Simulation summary

Within ωB97M-V/SMD//B3LYP-D4, the aqueous cleavage of the Si-O bond of Si(OH)3-OSi(OH)3 (a cluster model of SiO2) by H3PO4 (2 further explicit waters, etchant at 1 mol/L, associative path) (remark: this method missed its lab check) is found to have a ΔGRC relative to isolated reactants (T = 25 °C) of 2.3 kJ mol⁻¹, a Gibbs free energy of the first transition state (Si-O bond formation) relative to the separated reactants at 25 °C of 40.6 kJ mol⁻¹, a G(first intermediate, adduct) − G(separated reactants) at 25 °C of 39.9 kJ mol⁻¹, a relative free energy of the second transition structure (H transfer) at 25 °C, with the sum of the isolated reactants set to zero of 61.1 kJ mol⁻¹, a ΔG(separated reactants → adduct Int2) at 25 °C of 51.9 kJ mol⁻¹ and a ΔG(separated reactants → Si-O cleavage TS3) at 25 °C of 68.6 kJ mol⁻¹.
Al–N bond scission in Al(OH)F(H2O)-NHAl(OH)2(H2O), a molecular model of AlN, via acidic hydrolysis with H3O⁺ in water (extra explicit H2O: 3, etchant: 1 mol/L, reaction type: hydrolysis) was studied in r²SCAN-D4/SMD//B3LYP-D4 (remark: this method missed its lab check; includes the metal's uptake of water; the metal may hold too few waters; forms with a further bridge, which can be much lower, were left out), where its ΔGRC relative to isolated reactants (T = 25 °C) equals -42.9 kJ mol⁻¹, its relative free energy of the transition state with respect to the separated reactants, Al-N scission and H transfer at 25 °C equals 23.3 kJ mol⁻¹ and its Gibbs energy ΔG of the post-reactive complex relative to the reactants at infinite separation (25 °C) equals -101.7 kJ mol⁻¹.
the Si–N scission of a water-solvated silicon nitride cluster (Si(NH2)(OH)2-N(SiH3)2) by HF in combination with the H3O⁺ cation (3 extra explicit H2O, [preassociated etchant] = 1 M, associative mechanism) was studied in r²SCAN-D4/SMD//B3LYP-D4 (remark: this method missed its lab check), where its ΔGRC relative to isolated reactants (T = 25 °C) equals -21.8 kJ mol⁻¹.
Within r²SCAN-D4/SMD//B3LYP-D4, the aqueous cleavage of the Si-O bond of Si(CH3)(OH)2-OSiH3 (a cluster model of a low-k organosilicate) by water (helped by acetic acid) (1 M etchant, 3 more waters treated explicitly, associative channel) (remark: this method missed its lab check) is found to have a ΔGRC relative to isolated reactants (T = 25 °C) of 8.7 kJ mol⁻¹, a ΔG of the adduct intermediate with respect to the separate reactants at 25 °C of 66.9 kJ mol⁻¹, a ΔG‡ of TS2 (Si–O scission with 2 H transfers, 25 °C) measured from the separated reactants of 79.6 kJ mol⁻¹ and a Gibbs energy ΔG of the post-reactive complex relative to the reactants at infinite separation (25 °C) of 16.4 kJ mol⁻¹.
the HCl-assisted oxidation by H2O2 in water of the Ge-Si bond in a GeH(SiH3)2-SiH3 cluster representing SiGe (3 extra explicit H2O, preassociated etchant at 1 mol/L, concerted oxidation) was studied in ωB97M-V/SMD//B3LYP-D4 (remark: this method missed its lab check), where its ΔGRC relative to isolated reactants (T = 25 °C) equals 32.1 kJ mol⁻¹, its activation Gibbs energy ΔG‡ with respect to separated reactants, Ge–O and Si–O bonds forming, Ge–Si and O–O bonds breaking, 2 H transfers, 25 °C equals 139.3 kJ mol⁻¹ and its Gibbs energy ΔG of the post-reactive complex relative to the reactants at infinite separation (25 °C) equals -419.9 kJ mol⁻¹.
the aqueous oxidation of the Si-Si bond of SiH2-SiH2 in the ring SiH2(SiH2)5 (a cluster model of amorphous silicon) by H2O2 (3 further explicit waters, etchant at 1 mol/L, multistep oxidation) was studied in ωB97M-V/C-PCM//B3LYP-D4 (remark: this method missed its lab check), where its ΔGRC relative to isolated reactants (T = 25 °C) equals 37.8 kJ mol⁻¹, its ΔG of the adduct intermediate with respect to the separate reactants at 25 °C equals 116.8 kJ mol⁻¹, its ΔG‡ of TS2 for Si–O formation with Si–Si cleavage, O–O cleavage and H transfer at 25 °C, measured from the separated reactants equals 140.1 kJ mol⁻¹ and its Gibbs energy ΔG of the post-reactive complex relative to the reactants at infinite separation (25 °C) equals -452.5 kJ mol⁻¹.
Within ωB97M-V/SMD//B3LYP-D4, Sn-O bond breaking by H3PO4(aq) in SnO modeled as a Sn(OH)-OSnOH cluster (with 3 extra explicit water molecules and 1 M etchant, route where the new group first attaches to the metal) (remark: this method missed its lab check; includes the metal's uptake of water; the metal may hold too few waters; forms with a further bridge, which can be much lower, were left out) is found to have a ΔGRC relative to isolated reactants (T = 25 °C) of -99.6 kJ mol⁻¹, a Gibbs free energy of the first transition state (Sn-O bond formation) relative to the separated reactants at 25 °C of -90.2 kJ mol⁻¹, a Gibbs energy with respect to the infinitely separated reactants of the intermediate with the bond intact and a new group other than water coordinated to the metal at 25 °C of -123.2 kJ mol⁻¹ and a Gibbs energy ΔG of the post-reactive complex relative to the reactants at infinite separation (25 °C) of -102.2 kJ mol⁻¹.
Within DLPNO-CCSD(T)/CBS//B3LYP-D4 plus ωB97M-V/SMD solvation, cleavage of Si(SiH3)(OH)2-H at the Si-H bond by F⁻ in the presence of NH4⁺ in aqueous solution, as a model of silicon (3 extra explicit H2O, [preassociated etchant] = 1 M, associative mechanism) (remark: this method missed its lab check) is found to have a ΔGRC relative to isolated reactants (T = 25 °C) of 17.2 kJ mol⁻¹, a Gibbs free energy of the first transition state (Si-F bond formation) relative to the separated reactants at 25 °C of 38.9 kJ mol⁻¹, a ΔG of the adduct intermediate with respect to the separate reactants at 25 °C of 30.7 kJ mol⁻¹, a ΔG‡ of TS2 (Si–H scission with H transfer, 25 °C) measured from the separated reactants of 69.8 kJ mol⁻¹ and a Gibbs energy ΔG of the post-reactive complex relative to the reactants at infinite separation (25 °C) of -65.0 kJ mol⁻¹.
Within ωB97M-V/SMD//B3LYP-D4, Si-N bond breaking by 2 HF (aqueous, Si3N4 cluster model Si(NHSiH3)(OH)2-NHSiH3) (3 extra explicit H2O, [preassociated etchant] = 1 M, associative mechanism) (remark: this method missed its lab check) is found to have a ΔGRC relative to isolated reactants (T = 25 °C) of 18.0 kJ mol⁻¹, a Gibbs free energy of the first transition state (Si-F bond formation) relative to the separated reactants at 25 °C of 43.5 kJ mol⁻¹, a G(first intermediate, adduct) − G(separated reactants) at 25 °C of -6.8 kJ mol⁻¹, a ΔG(separated reactants → adduct Int2) at 25 °C of -8.3 kJ mol⁻¹, a ΔG(isolated reactants → transition state 2) for cleavage of the Si–N bond at 25 °C of -3.3 kJ mol⁻¹ and a Gibbs energy ΔG of the post-reactive complex relative to the reactants at infinite separation (25 °C) of -43.7 kJ mol⁻¹.
Within ωB97M-V/SMD//B3LYP-D4, the wet-etch step in which HF and H3O⁺ in water jointly break the W-O bond of the WO3 cluster model WO2(OH)-OWO2OH (3 more waters included explicitly, 1 mol dm⁻³ etchant with its components already associated, metal first takes up the new ligand) (remark: this method missed its lab check; includes the metal's uptake of water; the metal may hold too few waters; forms with a further bridge, which can be much lower, were left out) is found to have a ΔGRC relative to isolated reactants (T = 25 °C) of -28.6 kJ mol⁻¹, a ΔG‡(TS1) vs. separated reactants (W–F formation + H transfer, 25 °C) of -7.7 kJ mol⁻¹, a Gibbs energy with respect to the infinitely separated reactants of the intermediate with the bond intact and a new group other than water coordinated to the metal at 25 °C of -64.9 kJ mol⁻¹ and a Gibbs energy ΔG of the post-reactive complex relative to the reactants at infinite separation (25 °C) of -44.3 kJ mol⁻¹.
Within ωB97M-V/C-PCM//B3LYP-D4, the H3PO4-promoted aqueous-phase hydrolysis of the Si-Ge linkage in the Si(GeH3)3-GeH3 cluster representing SiGe (3 more waters included explicitly, 1 mol dm⁻³ etchant, proceeds directly with no adduct) (remark: this method missed its lab check) is found to have a ΔGRC relative to isolated reactants (T = 25 °C) of 45.4 kJ mol⁻¹, a free energy at 25 °C of the bond-cleaved intermediate with a new group on the centre, relative to the isolated reactants of 145.6 kJ mol⁻¹, a relative Gibbs energy of TS2 (2 H transfers, 25 °C, separated reactants = 0) of 149.5 kJ mol⁻¹ and a Gibbs energy ΔG of the post-reactive complex relative to the reactants at infinite separation (25 °C) of 5.0 kJ mol⁻¹.
Si–O bond cleavage in the silicon oxynitride cluster model Si(OH)3-OSi(NH2)3 by OH⁻ in aqueous solution (1 M etchant, 3 more waters treated explicitly, associative channel) was studied in r²SCAN-D4/SMD//B3LYP-D4 (remark: this method missed its lab check), where its ΔGRC relative to isolated reactants (T = 25 °C) equals -17.2 kJ mol⁻¹, its Gibbs free energy of the first transition state (Si-O bond formation) relative to the separated reactants at 25 °C equals 44.6 kJ mol⁻¹, its ΔG of the adduct intermediate with respect to the separate reactants at 25 °C equals 14.0 kJ mol⁻¹, its ΔG(isolated reactants → transition state 2) for cleavage of the Si–O bond at 25 °C equals 26.7 kJ mol⁻¹ and its Gibbs energy ΔG of the post-reactive complex relative to the reactants at infinite separation (25 °C) equals -17.4 kJ mol⁻¹.
the aqueous cleavage of the Si-O bond of Si(OSi(OH)3)2(OH)-OSi(OH)3 (a cluster model of SiO2) by H3PO4 (1 M etchant, 3 more waters treated explicitly, associative channel) was studied in ωB97M-V/SMD//B3LYP-D4 (remark: this method missed its lab check), where its ΔGRC relative to isolated reactants (T = 25 °C) equals 6.0 kJ mol⁻¹, its Gibbs free energy of the first transition state (Si-O bond formation) relative to the separated reactants at 25 °C equals 66.3 kJ mol⁻¹, its G(first intermediate, adduct) − G(separated reactants) at 25 °C equals 59.8 kJ mol⁻¹, its relative free energy of the second transition structure (H transfer) at 25 °C, with the sum of the isolated reactants set to zero equals 66.4 kJ mol⁻¹, its ΔG(separated reactants → adduct Int2) at 25 °C equals 56.4 kJ mol⁻¹ and its ΔG(separated reactants → Si-O cleavage TS3) at 25 °C equals 58.4 kJ mol⁻¹.
aqueous-phase rupture of the Si–O linkage by HF in aluminum silicate modeled as the cluster SiF3-OAl(OH)2(H2O) (1 M etchant, 3 more waters treated explicitly, associative channel) was studied in r²SCAN-D4/SMD//B3LYP-D4 (remark: this method missed its lab check; includes the metal's uptake of water; the metal may hold too few waters; forms with a further bridge, which can be much lower, were left out), where its ΔGRC relative to isolated reactants (T = 25 °C) equals -25.6 kJ mol⁻¹, its Gibbs free energy of the first transition state (Si-F bond formation) relative to the separated reactants at 25 °C equals -6.1 kJ mol⁻¹, its G(first intermediate, adduct) − G(separated reactants) at 25 °C equals -26.8 kJ mol⁻¹, its relative free energy of the second transition structure (H transfer) at 25 °C, with the sum of the isolated reactants set to zero equals -19.4 kJ mol⁻¹, its ΔG(separated reactants → adduct Int2) at 25 °C equals -20.2 kJ mol⁻¹ and its free-energy change at 25 °C on going from the isolated reactants to the third transition state (formation of the Si-O bond) equals 7.2 kJ mol⁻¹.
the aqueous cleavage of the Hf-O bond of Hf(OH)3-OHf(OH)3 (a cluster model of HfO2) by F⁻ (2 further explicit waters, etchant at 1 mol/L, a path on which the metal first binds the new group) was studied in r²SCAN-D4/SMD//B3LYP-D4 (remark: this method missed its lab check; includes the metal's uptake of water; the metal may hold too few waters; forms with a further bridge, which can be much lower, were left out), where its ΔGRC relative to isolated reactants (T = 25 °C) equals -51.0 kJ mol⁻¹, its Gibbs free energy of the first transition state (Hf-F bond formation) relative to the separated reactants at 25 °C equals -33.3 kJ mol⁻¹, its ΔG of the first intermediate (bond unbroken, new non-aqua ligand on the metal) vs. separated reactants at 25 °C equals -106.4 kJ mol⁻¹, its relative free energy of the second transition structure (H transfer) at 25 °C, with the sum of the isolated reactants set to zero equals -60.5 kJ mol⁻¹, its Gibbs energy of the 2nd intermediate with respect to the infinitely separated reactants at 25 °C (bond retained, new group other than water coordinated to the metal) equals -106.9 kJ mol⁻¹ and its Gibbs free energy of TS3 (Hf-O bond cleavage and H transfer) relative to the separated reactants at 25 °C equals -58.1 kJ mol⁻¹.
Within r²SCAN-D4/SMD//B3LYP-D4, the aqueous cleavage of the Ge-O bond of Ge(GeH3)2(OH)-OGeH3 (a cluster model of germanium's native oxide) by water (pure water, 3 explicit water molecules added, direct reaction, no adduct formed) (remark: this method missed its lab check) is found to have a ΔGRC relative to isolated reactants (T = 25 °C) of 5.4 kJ mol⁻¹, a free energy of activation (ΔG‡) measured from the separate reactants for replacing one Ge-O bond by a new Ge-O bond with 2 hydrogen transfers at 25 °C of 80.0 kJ mol⁻¹ and a Gibbs energy ΔG of the post-reactive complex relative to the reactants at infinite separation (25 °C) of 13.2 kJ mol⁻¹.